First-principles data

[HSE06] N dangling bond (backed by three Ga) near the interface of Al2O3 on GaN(0001), 1.1 Å into the GaN from interface 2, the N face, (000-1), of GaN against Al2O3, total charge +1, reaction: among the atoms of N-H + H on an anion, a step that breaks N-H, Al-O, Al-O, Al-O and O-H and forms N-H, Al-O, O-Al, Al-O and O-H (remark: one path at one site in one model; a more direct path may be much lower; not checked against measurements): forward barrier = 0.99 eV, reverse barrier = 1.24 eV
[r2SCAN+rVV10] lone Hf atom on free-standing defective graphene with a two-atom vacancy (remark: not checked against measurements; leaving the opening costs more): barrier to pass through the sheet from where it lands = 2.06 eV
[a collision-limit estimate on ωB97M(2)//PBE0-D3(BJ) with Lindemann falloff] gas-phase reaction (CH3)2NNH2 → N(CH3)2 + NH2 (remark: not checked against measurements): log10 of an upper bound on the rate constant in s⁻¹ (300 °C, in 100 Pa of N2) = -5.4
[rev-vdW-DF2] adsorbed H atom on CoSi(100) with mixed Co–Si termination: shortest bond from adsorbate H to surface Co = 1.64 Å, shortest bond from adsorbate H to surface Si = 1.73 Å
[PBEsol] tetragonal CuAuSn (space group I4/mmm) (remark: not checked against measurements): ballistic conductance per area (across the (001) plane) = 0.529 ×10¹⁵ S/m², ballistic conductance per area (across the (100) plane) = 0.771 ×10¹⁵ S/m², ballistic conductance per area (across the (110) plane) = 0.740 ×10¹⁵ S/m², ballistic conductance per area (across the (101) plane) = 0.770 ×10¹⁵ S/m², ballistic conductance per area (across the (111) plane) = 0.741 ×10¹⁵ S/m², ballistic conductance per area (mean over all planes) = 0.698 ×10¹⁵ S/m²
[HSE06 ΔSCF on r2SCAN geometries] baddeleyite (ZrO2), v_O-v_O pair, charge 0, on the O site with 4 Zr at 2.15 to 2.27 Å, atom: O with 4 Zr at 2.13 to 2.34 Å, 2.5 Å from the defect (remark: such values missed their lab check): core-level O 1s binding-energy shift (relative to the same site in the perfect crystal) = 0.05 eV, core-level O 1s binding-energy shift (relative to the mean over O's sites in the perfect crystal) = 0.30 eV
[ωB97M-V/SMD//B3LYP-D4 with no outer waters] [Ga(C4H5O6)(H2O)5]2+ cation in aqueous media, octahedral, singlet, ligand bound by 1 carboxyl O, protonated at alcohol O ×2 and carboxyl O; ligand, in any protonation state: L-tartrate: Wiberg bond order from Ga to the ligand's carboxyl O = 0.47, lowest Wiberg bond order from Ga to water = 0.39, highest Wiberg bond order from Ga to water = 0.41
[r²SCAN] ruthenium interstitial in amorphous Zr2Al2O7, charge -1, Fermi level at mid-gap, mean over cells' lowest sites (remark: not checked against measurements; a learned potential made the glass): solution energy (against bulk Ru) = 4.79 eV, solution energy (against a free Ru atom) = -1.48 eV
[ωB97M-V//ωB97X-D3(BJ)] gaseous SiF(NHMe), name: fluoro(methylamido)silicon: change in the cation's energy on relaxing from the neutral's geometry = -0.44 eV
[PBEsol on HSE06 geometries] diamond cubic Si (space group Fd-3m), Ta_Si center, charge 0, spin 1/2, about D2d symmetry, nucleus: Si with 3 Si at 2.35 Å and 1 Ta at 2.51 Å, 2.51 Å from the atom with the most spin, mean of 4 alike (remark: the isotropic part lacks core polarization): isotropic ²⁹Si hyperfine coupling a = 20.2 MHz, axial ²⁹Si hyperfine coupling b (A∥ = a + 2b) = 0.51 MHz
[HSE06] Pca2₁ ZrO2 with 6.25% Zn on cation sites, compensated by vacancies on 3.12% of O sites, stress-free, one quasi-random Zr30Zn2O62 cell (remark: not checked against measurements): theoretical band gap (counting any defect levels) = 5.20 eV
[ωB97M-V//ωB97X-D3(BJ)] gas-phase fragmentation of precursor ion FeCl(CO)2⁺ to product ion FeCl(CO)⁺ and neutral CO (remark: not checked against measurements): dissociation energy at 0 K = 1.07 eV
[PBEsol] diamond-cubic Ge (space group Fd-3m), In migration by the interstitial mechanism, path: the lowest for long-range travel, charge +1 (remark: a rival form or path lies close; the same calculation in r2SCAN missed its lab check): migration volume (positive if pressure raises the barrier) = 5.9 Å³, slope of the migration barrier with tensile biaxial strain in the (001) plane (minimum over orientations) = -29 meV/%, slope of the migration barrier with tensile biaxial strain in the (001) plane (maximum over orientations) = -28 meV/%, slope of the migration barrier with tensile strain under uniaxial stress along [110] (minimum over orientations) = -52 meV/%, slope of the migration barrier with tensile strain under uniaxial stress along [110] (maximum over orientations) = 24 meV/%
[r²SCAN] amorphous In-Ga-Zn-O (In:Ga:Zn = 2:2:1), O atom (bonded to 2 In, 1 Ga and 1 Zn at 1.83 to 2.42 Å), defect-free, quenched sample 5 (remark: such values missed their lab check; a learned potential made the glass): quadrupole coupling C_Q of ¹⁷O = 2.88 MHz, field-gradient asymmetry η = 0.27
[ωB97M-V//ωB97X-D3(BJ)] gaseous SiMe3(NMe2), name: (dimethylamino)trimethylsilane (DMATMS): change in the cation's energy on relaxing from the neutral's geometry = -0.52 eV
[r2SCAN-D4/SMD//B3LYP-D4] aqueous oxidation of the Ge-Ge bond of GeH3-GeH3 (a cluster model of germanium) by HO2⁻, 3 further explicit waters, etchant at 1 mol/L, one-step oxidation (remark: this method missed its lab check; ωB97M-V's barriers for Ge and SiGe are far above those from measured etch rates): Gibbs energy barrier at 25 °C (largest rise from the reactants or any minimum reached first) = 80.9 kJ/mol, log10 of the Eyring rate per bond in s⁻¹ (25 °C, 1 mol/L of etchant) = -1.4